Computed values

r²SCAN+rVV10 gives one CH4 molecule in SiO2 (amorphous, ordinary density, from bond switching) (at the minimum-energy site of one simulation cell, centre 3.07 Å from the closest atom of the guest-free glass, closest contact H···O = 2.56 Å) (remark: not checked against measurements; the glass is a bond-switching model) a solution energy E_sol (gas-phase reference, negative = bound) of -0.31 eV and a ZPE correction to the solution energy of 0.06 eV.
RPBE on r²SCAN geometries predicts that Ti on Sc's site in Al3Sc (Pm-3m) (remark: not checked against measurements) has a Ti impurity formation energy, referenced to bulk Ti and bulk Sc of 0.33 eV.